Calculated properties

crystal & symmetry & case & theory & remark & result & expt. \\
\hline
CuCaP & P63/mmc & - & LDA & - & volume 17.3 Å³/atom & - \\
tin dichloride & C2/m & (100) in-plane biaxial strain of +1.2% & rVV10 & - & calculated minimum direct energy gap 2.349 eV & unstrained SnCl2 (Pnma): band gap = 3.9 eV \\
Sn5PbS6 & C2/m & - & PET-MAD-S 1.6 (machine-learned potential) & - & volume 25.1 Å³/atom & - \\
GaAuZr2 & Cmmm & - & PBEsol & without LO-TO splitting & highest Γ-point phonon frequency 230 cm^-1 & - \\